| Formula | Symmetry | Method | Result |
|---|---|---|---|
| KTaTeO6 | P-31c | DFT (r2SCAN) | average volume of potassium atoms by Bader partitioning 20.9 Å^3; average volume of tantalum atoms by Bader partitioning 9.3 Å^3; average volume of tellurium atoms by Bader partitioning 8.7 Å^3; average volume of oxygen atoms by Bader partitioning 16.8 Å^3 |
| GaCl2 (digallium tetrachloride) | Pnna, no. 52 | r2SCAN+rVV10 | average volume of gallium atoms by Bader partitioning 16.9 Å^3; average volume of chlorine atoms by Bader partitioning 30.8 Å^3 |
| Ba2Au4GeSi3 | P-4m2, no. 115 | DFT (r2SCAN) | average volume of barium atoms by Bader partitioning 24.1 Å^3; average volume of gold atoms by Bader partitioning 24.5 Å^3; average volume of germanium atoms by Bader partitioning 18.2 Å^3; average volume of silicon atoms by Bader partitioning 17.3 Å^3 |
| Hf3TaRh2 | P4/mmm, no. 123 | DFT (r2SCAN) | average volume of hafnium atoms by Bader partitioning 14.4 Å^3; average volume of tantalum atoms by Bader partitioning 22.4 Å^3; average volume of rhodium atoms by Bader partitioning 21.3 Å^3 |
| Bi2InO4Cl | P4/mmm | DFT (r2SCAN) | average volume of bismuth atoms by Bader partitioning 19.8 Å^3; average volume of indium atoms by Bader partitioning 11.7 Å^3; average volume of oxygen atoms by Bader partitioning 12.6 Å^3; average volume of chlorine atoms by Bader partitioning 27.9 Å^3 |
| Rh7Ga | Fm-3m, no. 225 | DFT (r2SCAN) | average volume of rhodium atoms by Bader partitioning 14.2 Å^3; average volume of gallium atoms by Bader partitioning 10.6 Å^3 |
| Li2CN2 | I4/mmm | DFT (r2SCAN) | average volume of lithium atoms by Bader partitioning 3.2 Å^3; average volume of carbon atoms by Bader partitioning 7.5 Å^3; average volume of nitrogen atoms by Bader partitioning 21.3 Å^3 |
| Ga27As25N2 | P1 | DFT (r2SCAN) | average volume of gallium atoms by Bader partitioning 16.0 Å^3; average volume of arsenic atoms by Bader partitioning 28.2 Å^3; average volume of nitrogen atoms by Bader partitioning 16.2 Å^3 |
| Hf6Zn5Al | Immm, no. 71 | DFT (r2SCAN) | average volume of hafnium atoms by Bader partitioning 17.0 Å^3; average volume of zinc atoms by Bader partitioning 18.4 Å^3; average volume of aluminum atoms by Bader partitioning 19.8 Å^3 |
| Pb2SiO4 (dilead silicate) | C2/c, no. 15 | DFT (r2SCAN) | average volume of lead atoms by Bader partitioning 24.0 Å^3; average volume of silicon atoms by Bader partitioning 2.8 Å^3; average volume of oxygen atoms by Bader partitioning 15.5 Å^3 |
| BiV5O10 | P1, no. 1 | r2SCAN+U | average volume of bismuth atoms by Bader partitioning 24.5 Å^3; average volume of vanadium atoms by Bader partitioning 7.3 Å^3; average volume of oxygen atoms by Bader partitioning 12.2 Å^3 |
| Sc2CoPd | P4/mmm, no. 123 | DFT (r2SCAN) | average volume of scandium atoms by Bader partitioning 10.9 Å^3; average volume of cobalt atoms by Bader partitioning 21.0 Å^3; average volume of palladium atoms by Bader partitioning 24.8 Å^3 |